[r²SCAN] orthorhombic SrAuZn2In [Imm2, orthorhombic]: maximum ρλ over the transport axes = 16.6 ×10⁻¹⁶ Ω m²
[r²SCAN] orthorhombic Sc2Mg3Ag [Pmm2, orthorhombic]: maximum ρλ over the transport axes = 18.0 ×10⁻¹⁶ Ω m², transport spin polarization P_t = 11 %
[r²SCAN] trigonal LaAgAu2Al2 [P-3m1, trigonal]: maximum ρλ over the transport axes = 31.9 ×10⁻¹⁶ Ω m²
[r²SCAN] hexagonal MgNbB4 [P6/mmm, hexagonal]: maximum ρλ over the transport axes = 14.1 ×10⁻¹⁶ Ω m²
[r²SCAN] orthorhombic Ca6AuGa5 [Cmmm, orthorhombic]: maximum ρλ over the transport axes = 16.7 ×10⁻¹⁶ Ω m²
[r²SCAN] Ba2Pt6SiB [R-3m]: maximum ρλ over the transport axes = 151 ×10⁻¹⁶ Ω m²
[r²SCAN] Pd6CuIn3 [P21/m]: maximum ρλ over the transport axes = 18.4 ×10⁻¹⁶ Ω m²
[r²SCAN] orthorhombic Sc3Ir [Pnma, orthorhombic]: maximum ρλ over the transport axes = 41.6 ×10⁻¹⁶ Ω m²
[r²SCAN] orthorhombic CaLa3GaSi3 [Pmm2, orthorhombic]: maximum ρλ over the transport axes = 193 ×10⁻¹⁶ Ω m²
[r²SCAN] Ba2Eu3Si7 [P-62m]: maximum ρλ over the transport axes = 200 ×10⁻¹⁶ Ω m²
[r²SCAN] MnNi4Ir [Cmmm]: maximum ρλ over the transport axes = 13.0 ×10⁻¹⁶ Ω m², transport spin polarization P_t = 46 %
[r²SCAN] orthorhombic Nb14RuIr [Cmmm, orthorhombic]: maximum ρλ over the transport axes = 10.8 ×10⁻¹⁶ Ω m²
[r²SCAN] orthorhombic PtAuSn2 [Pmmn, orthorhombic]: maximum ρλ over the transport axes = 22.7 ×10⁻¹⁶ Ω m²
[r²SCAN] trigonal ZnAlB [P3m1, trigonal]: maximum ρλ over the transport axes = 18.6 ×10⁻¹⁶ Ω m²
[r²SCAN] hexagonal Ta2VB6 [P6/mmm, hexagonal]: maximum ρλ over the transport axes = 10.9 ×10⁻¹⁶ Ω m²
[r²SCAN] Mg8ZnGa2 [Immm]: maximum ρλ over the transport axes = 16.5 ×10⁻¹⁶ Ω m²